Computed values

When copper zinc gallium telluride (CuZn<sub>2</sub>GaTe<sub>4</sub>) [I-42m, No. 121] is calculated with HSE06, the highest vibration at Γ, without the longitudinal shift, in HSE06 is 203 cm⁻¹, the strength of the strongest infrared line in HSE06 is 336 km/mol per formula unit, the strength per volume of all the infrared lines in HSE06 is 4.60 km/mol per Å³ and the share of the strongest infrared line in the strength of all, in HSE06 is 32 %.